{"compound": "monoclinic hafnium(IV) oxide", "system": "Zr substitutional on Hf (Zr_{Hf}), charge -1, spin 1/2, about C1 symmetry, nucleus: Hf with 7 O at 2.06 to 2.25 Å, 3.41 Å from the atom with the most spin", "method": "PBEsol on HSE06 geometries", "net spin on the atom (in its Voronoi cell) [electrons]": 0.037}
{"compound": "α-quartz silicon(IV) oxide", "system": "vacancy–P complex (V_{O}–P_{Si}), charge 0, spin 1/2, about C1 symmetry, nucleus: O with 2 Si at 1.61 to 1.64 Å, 1.64 Å from the atom with the most spin, the higher in isotropic coupling's size of 2 such", "method": "r2SCAN on HSE06 geometries", "quadrupole coupling eQVzz/h of ¹⁷O [MHz]": -4.35, "net spin on the atom (in its Voronoi cell) [electrons]": 0.077}
{"compound": "Σ85 (11 7 0)[001] symmetric tilt grain boundary in bcc Mo", "method": "r2SCAN meta-GGA", "shortest Mo-Mo distance [Å]": 2.43}
{"compound": "indium monophosphide", "system": "P vacancy (V_{P}), charge +2, spin 1/2, about C3v symmetry, nucleus: In with 3 P at 2.51 Å, with the most spin, mean of 3 alike", "method": "HSE06 hybrid DFT", "remark": "this charge is never the stable one; the isotropic part lacks core polarization", "isotropic ¹¹⁵In hyperfine coupling a [MHz]": 121, "axial ¹¹⁵In hyperfine coupling b (A∥ = a + 2b) [MHz]": 41.0}
{"compound": "Ge-substituted GaAs (F-43m, 3.12% Ge occupancy on the As site, 6.9×10²⁰ cm⁻³)", "system": "periodic dopants in charge state q = 0, undoped lattice parameters from r2SCAN, w/o SOC", "method": "LAK on r2SCAN geometries", "remark": "not checked against measurements", "Fermi level below the valence band edge (undoped host with as many holes in jellium) [eV]": 0.221}
{"compound": "amorphous InGaZnO4 with a low mass density of 5.53 g cm⁻³", "system": "O atom (bonded to 1 In, 1 Ga and 1 Zn; to 2 In, 1 Ga and 1 Zn without the defect; 3.95 Å from the defect) at interstitial H (charge +1; as a hydroxyl; nearest metals In at 2.6 Å, In at 2.6 Å, Ga at 2.8 Å, Zn at 3.1 Å and In at 3.1 Å)", "method": "LAK on r2SCAN geometries", "remark": "such values missed their lab check; a learned potential made the glass; includes a lasting rearrangement of the glass", "quadrupole coupling C_Q of ¹⁷O [MHz]": 3.86}
{"compound": "amorphous Ga2O3", "system": "Ga atom (bonded to 5 O; 3.37 Å from the defect) at an O vacancy holding one H (charge +1; as H on metal; the missing O was bonded to 3 Ga; nearest metals Ga at 1.7 Å, Ga at 2.5 Å, Ga at 2.6 Å, Ga at 3.6 Å and Ga at 3.6 Å)", "method": "HSE06 on r2SCAN geometries", "remark": "such values missed their lab check; a learned potential made the glass; includes a lasting rearrangement of the glass", "quadrupole coupling C_Q of ⁷¹Ga [MHz]": -11.8}
{"compound": "reaction Ni(CH2CHCH2)(Cp)* → Ni(CH2CHCH)(Cp)* + H* on Ni-terminated δ-Ni2Si(100) (axes b < a < c)", "method": "optB88-vdW//rev-vdW-DF2", "remark": "this method puts whole depositions too far uphill", "reaction energy (each species adsorbed separately) [eV]": 0.26}